First-principles data

Formula  Symmetry  Functional  Magnetization M [μB/atom]
CoMn$_{2}$TiO$_{6}$ (cobalt manganese titanium oxide)  R3, no. 146  OFR2  0.5